First-principles data

Within DFT (r2SCAN), the (010) surface of Zr4ZnIn [C2/m] (7.8 Å film) is found to have a mean distance to the nearest neighbour of 2.904 Å, a distance between the film's outermost nuclei of 5.814 Å and a shortest distance between two atoms of 2.852 Å.
The (11-20) surface of Sr2Ca4La [P3m1] (7.8 Å film) was studied in DFT (r2SCAN), where its mean distance to the nearest neighbour equals 3.773 Å, its distance between the film's outermost nuclei equals 6.715 Å and its shortest distance between two atoms equals 3.166 Å.
Within hybrid DFT (HSE06), a (100)-oriented surface of orthorhombic CaSn$_{2}$Te$_{3}$ [Immm, no. 71] (11.2 Å slab) is found to have a mean distance to the nearest neighbour of 3.081 Å, a distance between the film's outermost nuclei of 9.158 Å and a shortest distance between two atoms of 2.995 Å.
Within DFT (PBEsol), PrCo2Si2 (100) [I4/mmm, No. 139] (3.9 Å film) is found to have a mean distance to the nearest neighbour of 2.189 Å, a distance between the film's outermost nuclei of 2.681 Å and a shortest distance between two atoms of 2.171 Å.
The (001) surface of Fe8Co2Si [C2/m] (11.9 Å film) was studied in DFT (r2SCAN), where its mean distance to the nearest neighbour equals 2.418 Å, its distance between the film's outermost nuclei equals 11.53 Å and its shortest distance between two atoms equals 2.371 Å.
The (010) surface of Pb4O2SBr2 [C2/m] (8.1 Å film) was studied in hybrid DFT (HSE06), where its mean distance to the nearest neighbour equals 2.431 Å, its distance between the film's outermost nuclei equals 6.319 Å and its shortest distance between two atoms equals 2.135 Å.
Within DFT (r2SCAN), a (110)-oriented surface of tetragonal NbNi [P4/mmm, no. 123] (13.4 Å slab) is found to have a mean distance to the nearest neighbour of 2.643 Å, a distance between the film's outermost nuclei of 11.57 Å and a shortest distance between two atoms of 2.567 Å.
Within DFT (PBEsol), a (010)-oriented surface of monoclinic LaYFe$_{2}$CGe$_{2}$ [Cm, no. 8] (8.0 Å slab) is found to have a mean distance to the nearest neighbour of 2.159 Å, a distance between the film's outermost nuclei of 6.242 Å and a shortest distance between two atoms of 1.736 Å.
A (110)-oriented surface of cubic TaMnFeSn [F-43m, no. 216] (12.9 Å slab) was studied in DFT (r2SCAN), where its mean distance to the nearest neighbour equals 2.611 Å, its distance between the film's outermost nuclei equals 12.10 Å and its shortest distance between two atoms equals 2.524 Å.
Within DFT (r2SCAN), the (010) surface of Ta2NiGe [P21/m] (3.6 Å film) is found to have a mean distance to the nearest neighbour of 2.447 Å, a distance between the film's outermost nuclei of 2.336 Å and a shortest distance between two atoms of 2.301 Å.
Within hybrid DFT (HSE06), a (11-20)-oriented surface of rhombohedral strontium fluorotitanate (SrTiF$_{6}$) [R-3m, no. 166] (3.6 Å slab) is found to have a mean distance to the nearest neighbour of 1.944 Å, a distance between the film's outermost nuclei of 2.521 Å and a shortest distance between two atoms of 1.866 Å.
Within DFT (r2SCAN), a (11-20)-oriented surface of rhombohedral Ti$_{2}$In$_{2}$N [R-3m, no. 166] (6.2 Å slab) is found to have a mean distance to the nearest neighbour of 2.336 Å, a distance between the film's outermost nuclei of 4.891 Å and a shortest distance between two atoms of 1.931 Å.
A (110)-oriented surface of orthorhombic MnFe$_{2}$Ni$_{3}$ [Amm2, no. 38] (4.9 Å slab) was studied in DFT (PBEsol), where its mean distance to the nearest neighbour equals 2.379 Å, its distance between the film's outermost nuclei equals 3.774 Å and its shortest distance between two atoms equals 2.308 Å.
Within DFT (r2SCAN), a (100)-oriented surface of tetragonal CdZn$_{4}$S$_{3}$Se$_{2}$ [I-4m2, no. 119] (3.9 Å slab) is found to have a mean distance to the nearest neighbour of 2.307 Å, a distance between the film's outermost nuclei of 3.125 Å and a shortest distance between two atoms of 2.240 Å.
Within DFT (r2SCAN), the (11-20) surface of BaPd2Au [R-3m] (11.6 Å film) is found to have a mean distance to the nearest neighbour of 2.766 Å, a distance between the film's outermost nuclei of 9.493 Å and a shortest distance between two atoms of 2.688 Å.
The (11-20) surface of RuCo3Cu [R3m] (3.8 Å film) was studied in DFT (PBEsol), where its mean distance to the nearest neighbour equals 2.334 Å, its distance between the film's outermost nuclei equals 2.432 Å and its shortest distance between two atoms equals 2.190 Å.
Within DFT (r2SCAN), a (110)-oriented surface of monoclinic Ir$_{3}$Se$_{2}$Te$_{4}$ [C2/m, no. 12] (3.9 Å slab) is found to have a mean distance to the nearest neighbour of 2.465 Å, a distance between the film's outermost nuclei of 2.333 Å and a shortest distance between two atoms of 2.383 Å.
A (001)-oriented surface of cubic platinum disulphide (PtS$_{2}$) [Fd-3m, no. 227] (5.0 Å slab) was studied in DFT (r2SCAN), where its mean distance to the nearest neighbour equals 2.327 Å, its distance between the film's outermost nuclei equals 2.582 Å and its shortest distance between two atoms equals 2.304 Å.
Within DFT (r2SCAN), a (0001)-oriented surface of trigonal Mg$_{6}$IrPd$_{2}$ [P-3m1, no. 164] (8.5 Å slab) is found to have a mean distance to the nearest neighbour of 2.670 Å, a distance between the film's outermost nuclei of 7.284 Å and a shortest distance between two atoms of 2.523 Å.
Within DFT (r2SCAN), a (0001)-oriented surface of rhombohedral MnIr$_{2}$Al$_{4}$ [R-3m, no. 166] (20.1 Å slab) is found to have a mean distance to the nearest neighbour of 2.510 Å, a distance between the film's outermost nuclei of 18.49 Å and a shortest distance between two atoms of 2.470 Å.
Within DFT (PBEsol), a (001)-oriented surface of orthorhombic ordered Cd$_{0.5}$Hg$_{0.5}$Te [Pnma, no. 62] (6.0 Å slab) is found to have a mean distance to the nearest neighbour of 2.776 Å, a distance between the film's outermost nuclei of 4.003 Å and a shortest distance between two atoms of 2.767 Å.
A (110)-oriented surface of tetragonal TaNbCrFe [P4mm, no. 99] (6.5 Å slab) was studied in DFT (r2SCAN), where its mean distance to the nearest neighbour equals 2.609 Å, its distance between the film's outermost nuclei equals 4.537 Å and its shortest distance between two atoms equals 2.527 Å.
Within DFT (r2SCAN), a (100)-oriented surface of tetragonal SrIr$_{2}$In$_{2}$ [P4/nmm, no. 129] (6.7 Å slab) is found to have a mean distance to the nearest neighbour of 2.703 Å, a distance between the film's outermost nuclei of 4.926 Å and a shortest distance between two atoms of 2.489 Å.
The (010) surface of InBi [Pmmn] (11.3 Å film) was studied in DFT (PBEsol), where its mean distance to the nearest neighbour equals 3.147 Å, its distance between the film's outermost nuclei equals 8.843 Å and its shortest distance between two atoms equals 3.144 Å.